Simulation summary

r2SCAN gives the (01-12) surface of 9R Li (R-3m) a surface energy of 0.53 J/m². r2SCAN predicts that ordered Mg0.2Zn0.8O (530) (Cmc21) has a surface energy of 1.24 J/m². r2SCAN gives half-Heusler ScAuSn (331) (F-43m) (remark: may be polar) a surface energy of 1.45 J/m². r2SCAN predicts that Zr2Fe3Ge (10-11) (P63/mmc) has a surface energy of 2.29 J/m². r2SCAN gives the (113) surface of Ta2Ga3Al3 (P-4m2) a surface energy of 1.76 J/m². r2SCAN gives Na2EuGeS4 (100) (I-42m) a surface energy of 0.35 J/m². r2SCAN+U predicts that α-Cr2O3 (01-12) has a surface energy of 1.65 J/m². r2SCAN predicts that Sc4Te3 (411) (I-43d) has a surface energy of 0.79 J/m². r2SCAN gives the (301) surface of tetragonal zircon BiVO4 (I41/amd) a surface energy of 0.45 J/m². r2SCAN gives the (101) surface of Cu2CdGeTe2S2 (C2) a surface energy of 0.40 J/m². r2SCAN+rVV10 gives the (110) surface of In2Se2S (I41md) (remark: perhaps lowered by a distortion) a surface energy of 0.46 J/m². r2SCAN gives W5N6 (11-21) (P63/mcm) a surface energy of 2.23 J/m². r2SCAN predicts that Nb6Fe7 mu phase (10-14) has a surface energy of 2.74 J/m². r2SCAN gives MgRu2P (130) (Cmcm) a surface energy of 1.65 J/m². r2SCAN+rVV10 predicts that In5As3Se3 (010) (Pmm2) has a surface energy of 0.61 J/m². r2SCAN+rVV10 predicts that ordered HgSn0.5Ge0.5As2 (123) (I-4) has a surface energy of 0.66 J/m². r2SCAN gives TaCuAl (013) (Amm2) a surface energy of 2.37 J/m². r2SCAN predicts that Sc4MgAg3 (012) (Pmmm) has a surface energy of 1.34 J/m². r2SCAN gives MgCo2O4 (331) (Fd-3m) (NM calculation) (remark: may be polar) a surface energy of 2.41 J/m². r2SCAN predicts that Zr5Os (101) (C2/m) has a surface energy of 1.58 J/m². r2SCAN gives ZnInGaSe4 (102) (I-4) a surface energy of 0.51 J/m². r2SCAN+U gives BaCu2O2 (103) (I41/amd) a surface energy of 0.73 J/m². r2SCAN gives monazite-type CaSeO4 (011) a surface energy of 0.35 J/m². r2SCAN gives Na4SiO4 (110) (P-1) a surface energy of 0.64 J/m².